Within r²SCAN, an O atom (bonded to 2 Ga and 1 Zn; 2.82 Å from the defect) at an O vacancy holding two H (charge +2; as one H on metal and a hydroxyl; the missing O was bonded to 1 Ga and 2 Zn; nearest metals Ga at 1.7 Å, Zn at 2.1 Å, Zn at 2.1 Å, Zn at 2.9 Å and Zn at 3.8 Å) in amorphous Ga-Zn mixed oxide with a molar Ga-to-Zn ratio of 1:1 (remark: such values missed their lab check; a learned potential made the glass) is found to have a ¹⁷O quadrupolar coupling constant C_Q of 5.20 MHz and a η (EFG) of 0.89.

Within HSE06 on r2SCAN geometries, an O atom (bonded to 3 Ga; 3.64 Å from the defect) at an O vacancy (charge +2; the missing O was bonded to 1 In, 2 Ga and 1 Zn; nearest metals Ga at 1.9 Å, Zn at 2.2 Å, In at 2.3 Å, Ga at 2.4 Å and Ga at 3.5 Å) in amorphous In-Ga-Zn oxide (In:Ga:Zn = 1:4:1) (remark: such values missed their lab check; a learned potential made the glass; includes a lasting rearrangement of the glass) is found to have a ¹⁷O quadrupolar coupling constant C_Q of 5.04 MHz.

Within HSE06 on r2SCAN geometries, an O atom (bonded to 3 In and 1 Zn at 2.01 to 2.28 Å) in amorphous In-Zn mixed oxide with a molar In-to-Zn ratio of 1:1 (quenched structure 7, no defects) (remark: such values missed their lab check; a learned potential made the glass; the sign means little, as η is near 1) is found to have a ¹⁷O quadrupolar coupling constant C_Q of -2.24 MHz.

An O atom (bonded to 2 In, 1 Ga and 1 Zn; 2.83 Å from the defect) at an O vacancy holding one H (charge +1; as H on metal; the missing O was bonded to 3 In; nearest metals In at 2.1 Å, In at 2.2 Å, In at 2.9 Å, In at 3.7 Å and In at 3.7 Å) in amorphous In-Ga-Zn oxide (In:Ga:Zn = 4:1:1) was studied in LAK on r2SCAN geometries (remark: such values missed their lab check; a learned potential made the glass), where its ¹⁷O quadrupolar coupling constant C_Q equals 2.54 MHz.

Within r²SCAN, an O atom (bonded to 2 In and 1 Ga; 3.96 Å from the defect) at interstitial H (charge -1; as a hydroxyl; nearest metals Ga at 2.4 Å, Ga at 2.5 Å, In at 2.6 Å, Ga at 2.8 Å and In at 3.2 Å) in amorphous oxide with a metal composition of In:Ga:Zn = 2:3:1 (remark: such values missed their lab check; a learned potential made the glass; the structure isn't a minimum in HSE06; metals trap two of the electrons, and in HSE06 such forms are almost never as stable as charge +1) is found to have a ¹⁷O quadrupolar coupling constant C_Q of 5.60 MHz and a η (EFG) of 0.48.

An O atom (bonded to 3 In and 1 Ga at 1.95 to 2.36 Å) in amorphous In-Ga-Zn oxide (In:Ga:Zn = 3:2:1) (defect-free, quenched sample 8) was studied in HSE06 on r2SCAN geometries (remark: such values missed their lab check; a learned potential made the glass), where its ¹⁷O quadrupolar coupling constant C_Q equals 1.70 MHz.

Within r²SCAN, an O atom (bonded to 3 In and 1 Ga; 3.34 Å from the defect) at an O vacancy with one H 2.6 Å away (charge -1; as H on metal; the missing O was bonded to 3 In; the metals nearest to the vacant site are In at 1.6 Å, In at 2.2 Å, In at 2.5 Å, In at 2.8 Å and Ga at 3.0 Å) in amorphous In-Ga mixed oxide with a molar In-to-Ga ratio of 3:1 (remark: such values missed their lab check; a learned potential made the glass; it may ionize in a larger cell; metals trap two of the electrons, and in HSE06 such forms are almost never as stable as charge +1) is found to have a ¹⁷O quadrupolar coupling constant C_Q of 1.22 MHz and a η (EFG) of 0.85.

Within HSE06 on r2SCAN geometries, an O atom (bonded to 2 Ga and 1 Zn at 1.80 to 1.99 Å) (the higher in coupling of 2 such) in amorphous Ga-Zn oxide (Ga:Zn = 2:1) (defect-free, quenched sample 3) (remark: such values missed their lab check; a learned potential made the glass) is found to have a ¹⁷O quadrupolar coupling constant C_Q of 5.98 MHz.

An O atom (bonded to 4 In; 2.59 Å from the defect) at an O vacancy (charge 0; the missing O was bonded to 3 In and 1 Zn; nearest metals In at 1.6 Å, Zn at 1.8 Å, In at 2.0 Å, In at 2.9 Å and In at 3.7 Å) in amorphous In-Zn mixed oxide with a molar In-to-Zn ratio of 2:1 was studied in HSE06 on r2SCAN geometries (remark: such values missed their lab check; a learned potential made the glass; includes a lasting rearrangement of the glass), where its ¹⁷O quadrupolar coupling constant C_Q equals 2.73 MHz.

Within LAK on r2SCAN geometries, an O atom (bonded to 4 In; 2.97 Å from the defect) at an O vacancy holding one H (charge +1; as H on metal; the missing O was bonded to 4 In; nearest metals In at 2.0 Å, In at 2.3 Å, In at 2.4 Å, In at 2.5 Å and In at 3.3 Å) in amorphous In-Ga mixed oxide with a molar In-to-Ga ratio of 2:1 (remark: such values missed their lab check; a learned potential made the glass; includes a lasting rearrangement of the glass) is found to have a ¹⁷O quadrupolar coupling constant C_Q of -3.22 MHz.

Within r²SCAN, an O atom (bonded to 1 In and 2 Zn at 1.93 to 2.05 Å) in amorphous oxide with a metal composition of In:Ga:Zn = 2:1:3 (quenched structure 4, no defects) (remark: such values missed their lab check; a learned potential made the glass) is found to have a ¹⁷O quadrupolar coupling constant C_Q of 5.05 MHz and a η (EFG) of 0.69.

Within HSE06 on r2SCAN geometries, an O atom (bonded to 3 In and 1 Zn at 2.05 to 2.26 Å) in amorphous oxide with a metal composition of In:Ga:Zn = 10:1:1 (quenched structure 7, no defects) (remark: such values missed their lab check; a learned potential made the glass) is found to have a ¹⁷O quadrupolar coupling constant C_Q of -1.52 MHz.

An O atom (bonded to 2 In and 3 Zn; 3.53 Å from the defect) at interstitial H (charge +1; as a hydroxyl; nearest metals Zn at 2.3 Å, Zn at 2.4 Å, Zn at 2.5 Å, Zn at 2.6 Å and Zn at 3.1 Å) in amorphous In-Zn mixed oxide with a molar In-to-Zn ratio of 1:5 was studied in HSE06 on r2SCAN geometries (remark: such values missed their lab check; a learned potential made the glass; the sign means little, as η is near 1), where its ¹⁷O quadrupolar coupling constant C_Q equals 1.25 MHz.

An O atom (bonded to 3 Ga at 1.91 to 1.98 Å) in Ga2O3 in the amorphous state (quenched structure 6, no defects) was studied in HSE06 on r2SCAN geometries (remark: such values missed their lab check; a learned potential made the glass), where its ¹⁷O quadrupolar coupling constant C_Q equals 4.03 MHz.

An O atom (bonded to 2 Ga and 1 Zn; 2.20 Å from the defect) at an O vacancy (charge 0; the missing O was bonded to 3 Ga; nearest metals Ga at 1.6 Å, Ga at 1.7 Å, Ga at 2.1 Å, Zn at 2.8 Å and Ga at 3.0 Å) in amorphous Ga-Zn mixed oxide with a molar Ga-to-Zn ratio of 5:1 was studied in HSE06 on r2SCAN geometries (remark: such values missed their lab check; a learned potential made the glass), where its ¹⁷O quadrupolar coupling constant C_Q equals 4.84 MHz.

Within r²SCAN, an O atom (bonded to 4 Zn; 3.06 Å from the defect) at an O vacancy holding one H (charge +1; as H on metal; the missing O was bonded to 4 Zn; nearest metals Zn at 1.8 Å, Zn at 1.8 Å, Zn at 2.0 Å, Zn at 2.4 Å and Zn at 3.1 Å) in amorphous In-Zn mixed oxide with a molar In-to-Zn ratio of 1:2 (remark: such values missed their lab check; a learned potential made the glass) is found to have a ¹⁷O quadrupolar coupling constant C_Q of -2.59 MHz and a η (EFG) of 0.39.

Within LAK on r2SCAN geometries, an O atom (of a hydroxyl; neighbours Zn at 1.98 Å (which has 4 O), In at 2.27 Å (5 O), In at 2.31 Å (5 O); H at 0.988 Å; 0.99 Å from the defect) at two interstitial H from a split H2 (charge 0; as one H on metal and a hydroxyl; the metals nearest to either H are Zn at 1.6 Å, Zn at 2.5 Å, In at 2.6 Å, In at 2.6 Å and In at 2.8 Å) in amorphous oxide with a metal composition of In:Ga:Zn = 1:1:2 (remark: such values missed their lab check; a learned potential made the glass) is found to have a ¹⁷O quadrupolar coupling constant C_Q of -5.07 MHz and a η (EFG) of 0.24.

Within LAK on r2SCAN geometries, an O atom (bonded to 3 Ga; 3.42 Å from the defect) at interstitial H (charge -1; as a hydroxyl; nearest metals In at 2.5 Å, Ga at 2.6 Å, Ga at 2.6 Å, In at 3.0 Å and Ga at 3.2 Å) in amorphous In-Ga mixed oxide with a molar In-to-Ga ratio of 1:5 (remark: such values missed their lab check; a learned potential made the glass; metals trap two of the electrons, and in HSE06 such forms are almost never as stable as charge +1) is found to have a ¹⁷O quadrupolar coupling constant C_Q of 5.12 MHz.

An O atom (bonded to 4 In; 3.54 Å from the defect) at an O vacancy (charge 0; the missing O was bonded to 3 In; nearest metals In at 1.8 Å, In at 1.9 Å, In at 2.4 Å, Zn at 3.0 Å and In at 3.8 Å) in amorphous In-Zn mixed oxide with a molar In-to-Zn ratio of 5:1 was studied in LAK on r2SCAN geometries (remark: such values missed their lab check; a learned potential made the glass), where its ¹⁷O quadrupolar coupling constant C_Q equals 1.21 MHz.

Within HSE06 on r2SCAN geometries, an O atom (bonded to 1 Ga and 3 Zn; 3.93 Å from the defect) at interstitial H (charge -1; as H on metal; nearest metals Zn at 1.6 Å, Zn at 1.6 Å, Ga at 3.0 Å, Zn at 3.5 Å and Zn at 3.6 Å) in amorphous Ga-Zn mixed oxide with a molar Ga-to-Zn ratio of 1:2 (remark: such values missed their lab check; a learned potential made the glass; usually not the lowest form at this charge; includes a lasting rearrangement of the glass) is found to have a ¹⁷O quadrupolar coupling constant C_Q of -1.78 MHz.

Within r²SCAN, an O atom (bonded to 1 In and 2 Zn; to 1 In and 3 Zn without the defect; 3.45 Å from the defect) at an O vacancy with one H 3.9 Å away (charge -1; as H on metal; the missing O was bonded to 2 Ga and 1 Zn; the metals nearest to the vacant site are Zn at 1.2 Å, Ga at 1.8 Å, Ga at 2.2 Å, Zn at 3.1 Å and Zn at 3.6 Å) in amorphous In-Ga-Zn oxide (In:Ga:Zn = 1:3:2) (remark: such values missed their lab check; a learned potential made the glass; metals trap two of the electrons, and in HSE06 such forms are almost never as stable as charge +1; includes a lasting rearrangement of the glass) is found to have a ¹⁷O quadrupolar coupling constant C_Q of -5.76 MHz and a η (EFG) of 0.81.

An O atom (bonded to 1 Ga and 3 Zn; 3.53 Å from the defect) at an O vacancy with one H 2.3 Å away (charge -1; as H on metal; the missing O was bonded to 1 Ga and 3 Zn; the metals nearest to the vacant site are Zn at 1.3 Å, Ga at 1.5 Å, Zn at 2.0 Å, Zn at 2.4 Å and Zn at 3.5 Å) in amorphous Ga-Zn mixed oxide with a molar Ga-to-Zn ratio of 1:5 was studied in HSE06 on r2SCAN geometries (remark: such values missed their lab check; a learned potential made the glass; metals trap two of the electrons, and in HSE06 such forms are almost never as stable as charge +1), where its ¹⁷O quadrupolar coupling constant C_Q equals 1.96 MHz.

An O atom (bonded to 1 In and 2 Ga; to 1 In and 1 Ga without the defect; 2.64 Å from the defect) at interstitial H (charge -1; as H on metal; nearest metals Ga at 1.5 Å, Ga at 2.5 Å, Ga at 3.0 Å, Ga at 3.1 Å and Ga at 3.3 Å) in amorphous In-Ga mixed oxide with a molar In-to-Ga ratio of 1:2 was studied in HSE06 on r2SCAN geometries (remark: such values missed their lab check; a learned potential made the glass; usually not the lowest form at this charge), where its ¹⁷O quadrupolar coupling constant C_Q equals 5.72 MHz.

An O atom (bonded to 1 In, 1 Ga and 1 Zn; 3.16 Å from the defect) at interstitial H (charge +1; as a hydroxyl; nearest metals Zn at 2.4 Å, Ga at 2.6 Å, Zn at 2.6 Å, Zn at 2.7 Å and In at 2.8 Å) in amorphous In-Ga-Zn oxide (In:Ga:Zn = 5:1:6) was studied in HSE06 on r2SCAN geometries (remark: such values missed their lab check; a learned potential made the glass), where its ¹⁷O quadrupolar coupling constant C_Q equals 3.55 MHz.

Within HSE06 on r2SCAN geometries, an O atom (bonded to 1 In and 2 Ga at 1.82 to 2.13 Å) in a-InGaZnO4 (cooling rate 3 K/ps) (quenched structure 6, no defects) (remark: such values missed their lab check; a learned potential made the glass) is found to have a ¹⁷O quadrupolar coupling constant C_Q of 6.21 MHz.

An O atom (of a hydroxyl; neighbours In at 2.15 Å (which has 6 O), In at 2.20 Å (6 O), In at 2.29 Å (6 O); H at 0.978 Å; 0.98 Å from the defect) at interstitial H (charge -1; as a hydroxyl; nearest metals In at 2.6 Å, In at 2.7 Å, In at 2.7 Å, In at 2.7 Å and In at 2.9 Å) in In2O3 in the amorphous state was studied in LAK on r2SCAN geometries (remark: such values missed their lab check; a learned potential made the glass; it may ionize in a larger cell; metals trap two of the electrons, and in HSE06 such forms are almost never as stable as charge +1), where its ¹⁷O quadrupolar coupling constant C_Q equals -6.59 MHz and its η (EFG) equals 0.14.